First-principles data

hexagonal diamond elemental silicon (space group P63/mmc, #194) (+2.4% biaxial strain parallel to (0001)) was studied in SevenNet-0 (machine-learned potential), where its lowest optical phonon frequency at Γ (imaginary shown as negative) equals 137.5 cm-1.

Within PET-OMat-S (machine-learned potential), lithium aluminum disulfide (space group P3m1, #156) (-3% biaxial strain parallel to (0001)) (remark: without LO-TO splitting) is found to have an ω_max(Γ) of 565 cm-1.

Within DFT (LDA), Zn4GeSiO8 (space group I-4, #82) (under +2.4% shear between [001] and [100]) (remark: doubtful) is found to have a hole effective mass (harmonic mean over directions) of 3.545 m0.

Sc2CO (space group P-6m2, #187) was studied in DFT (LDA), where its cell volume per atom equals 13.3 A^3/atom.

Within DFT-PBE, MgZnSe2 (space group R-3m) (remark: without LO-TO splitting) is found to have an ω_max(Γ) of 259 cm-1.

YSc2In3N6 (space group C2) was studied in DFT-PBEsol, where its cell volume per atom equals 12.4 A^3/atom.

WMoS3Te (space group P21/m, #11) was studied in r²SCAN+rVV10, where its lowest optical phonon frequency at Γ (imaginary shown as negative) equals 21.96 cm-1.

Within DFT (LDA), MgCdNi4O8 (magnesium cadmium nickel oxide) (space group F-43m, #216) is found to have a volumetric mass density of 5.944 g cm⁻³, a ⟨d_NN⟩ of 1.937 Å, a unit-cell edge length a of 8.234 Å and a mean distance d_avg of the 4 nearest atoms from the Mg site of 1.983 Å.

Within DFT-PBE, SnSi2CGe2 (space group Imm2, #44) is found to have a unit-cell edge length a of 3.840 Å, a b-axis length of 11.32 Å, a c-axis length of 5.426 Å, a volumetric mass density of 4.675 g cm⁻³, a ⟨d_NN⟩ of 2.136 Å and a min. Sn–1NN distance of 2.301 Å.

Within DFT-PBE, HfMoC2 (hafnium molybdenum carbide) (space group R-3m, #166) is found to have a D(E) averaged from about 0.2 eV below to about 0.2 eV above E_F of 0.325 states/eV per atom and a ⟨v_F⟩ of 4.926 10⁵ m/s.

δ-WN (space group P-6m2) (-1.5% uniaxial strain along [11-20]) was studied in MACE-MPA-0 (machine-learned potential) (remark: without LO-TO splitting), where its ω_max(Γ) equals 584 cm-1.

Al2PSb (space group R3m) (-3% uniaxial strain along [0001]) was studied in PET-MAD-S 1.6+D3(BJ) (machine-learned potential), where its cell volume per atom equals 24.1 A^3/atom.